Computed values

optB86b-vdW run on bilayer of GaSe-type Ga2SeTe (Se-Ga-Ga-Te from the bottom) on SnSe2 sliding from AbC AccA to AbC BaaB stacking, sites lettered from the bottom, anions in capitals, strained to a common lattice (remark: not checked against measurements; rough, as the gap is nearly or fully closed) finished: Δ(V_vac,top − V_vac,bottom) = 8.5 mV, switchable out-of-plane polarization P_2D (half the absolute change in dipole per area) = 0.038 pC/m